- LiAg5Br2Cl4 (space group Amm2): r2SCAN+rVV10 Br quadrupolar coupling magnitude 105 MHz, highest ν_NQR(Br) 55.4 MHz
- alpha-hafnium(IV) fluoride: r²SCAN n(Hf 5d) per atom summed over filled states 1.4, occupied Hf 5d band centre relative to the VBM -3.60 eV, n(F 2p) per atom summed over filled states 5.5, occupied F 2p band centre relative to the VBM -2.22 eV
- CuIrCa₄ (space group C2/c): r²SCAN shortest Ca–Ir bond length 2.88 Å, shortest Ca–Cu bond length 2.99 Å
- Gd3LuV4O16 (space group C222): r²SCAN V/N 13.5 Å³ per atom
- MnCaP₄O₁₂ (space group C2/c): r2SCAN+U V_zz(Ca) -1.44 ×10²¹ V/m², calcium electric field gradient (EFG) asymmetry parameter 0.50, Ca quadrupolar coupling magnitude 1.42 MHz, highest ν_NQR(Ca) 0.297 MHz, V_zz(Mn) -2.20 ×10²¹ V/m², manganese electric field gradient (EFG) asymmetry parameter 0.41
- Y2ZrP3 (space group I4/mmm): r²SCAN colour parameter L* 65, colour parameter a* -2, b* value -4, CIELAB chroma C* 4
- Rb₂POF₅ (space group I4mm): HSE06 theoretical band-gap energy 6.70 eV
- Zn(HSeO₃)₂·2H₂O (space group P2₁/c): r2SCAN+rVV10 V_zz(Zn) 1.88 ×10²¹ V/m², zinc electric field gradient (EFG) asymmetry parameter 0.62, Zn quadrupolar coupling magnitude 5.54 MHz, highest ν_NQR(Zn) 1.56 MHz, V_zz(Se) -37.0 ×10²¹ V/m², selenium electric field gradient (EFG) asymmetry parameter 0.35